Calculations on the reaction Ni(tmeda)Cl2* → NiCl2* + tmeda* on Al/Ni-terminated NiAl(110) precovered with 3.0 CH3CH(CH2)CH3 per nm² (1.64 nm² cell, tmeda: tetramethylethylenediamine) with harmonic transition-state theory on rev-vdW-DF2 (remark: this method missed its lab check on clean surfaces' barriers; the path may rise further; any barrier to entering the layer is left out; only an estimate, as no saddle converged; may be too fast, as any rise to the separated fragments isn't counted) yield a log10(reaction probability per collision from the gas) at 300 °C, site blocking by the layer ignored of -0.2.
Calculations on the decomposition of surface-bound N2H4 to surface-bound NH2NH and H on Ir(211) with 12.8 coadsorbed F atoms per nm² (simulation cell of 1.09 nm² in the surface plane) with harmonic transition-state theory on r2SCAN+rVV10//rev-vdW-DF2 (remark: the same calculation in rev-vdW-DF2 missed its lab check on clean surfaces' barriers; any barrier to entering the layer is left out) yield a log10(reaction probability per collision from the gas) at 300 °C, site blocking by the layer ignored of 0.0.
With harmonic transition-state theory on RPBE//rev-vdW-DF2, we obtain for the dissociation of adsorbed (CH3)2NNH2 to adsorbed N(CH3)2 and NH2 on the Ru(0001) surface with C2H5 preadsorbed at a coverage of 4.9 nm⁻² (simulation cell of 1.02 nm² in the surface plane) (remark: the layer has a lower arrangement that the search missed; the barrier may be too high, as the path starts above the reactants' lowest state; the search may have missed a lower arrangement of the layer; any barrier to entering the layer is left out; may be too fast, as any rise to the separated fragments isn't counted) a log10(reaction probability per collision from the gas) at 300 °C, site blocking by the layer ignored of -19.6.
Calculations on the reaction SiHCl3* → SiHCl2* + Cl* on Si/Ti-terminated Ti5Si3(0001) with harmonic transition-state theory on rev-vdW-DF2 (remark: this method missed its lab check on barriers; the saddle has no imaginary mode on a rigid slab; the program warned about an electronic state; the barrier may be too low, as DFT didn't follow the whole path; it probably has a faster way to split) yield a log10 of the reactive sticking probability at 300 °C of 0.0.